Within hybrid DFT (HSE06), germanium replacing gallium (site 2 of 4) in monoclinic CdGa$_{4}$P$_{4}$S (space group Cm) (1 in 12) is found to have a calculated largest gap near E$_{F}$ of 1.915 eV and a calculated highest occupied to lowest unoccupied eigenvalue gap of 0.000 eV.
Br substituting for I in a sheet of Ca2MnI6 (1 in 24) was studied in hybrid DFT (HSE06), where its calculated largest gap near E$_{F}$ equals 4.319 eV, its calculated highest occupied to lowest unoccupied eigenvalue gap equals 4.319 eV, its total spin magnetic moment of the cell equals 20 μB and its maximum site-projected spin moment equals 4.724 μB.
ScTaCo2Bi2 (space group Pmn21) was studied in DFT (r2SCAN), where its calculated largest gap near E$_{F}$ equals 0.887 eV and its calculated highest occupied to lowest unoccupied eigenvalue gap equals 0.887 eV.
Experiment gives undoped CdSnP2 (chalcopyrite, I-42d) a band gap of 1.17 eV (298 K, direct). Arsenic replacing tin in chalcopyrite CdSnP$_{2}$ (space group I$\bar{4}$2d) (1 in 8) was studied in DFT (r2SCAN), where its calculated largest gap near E$_{F}$ equals 0.399 eV and its calculated highest occupied to lowest unoccupied eigenvalue gap equals 0.000 eV.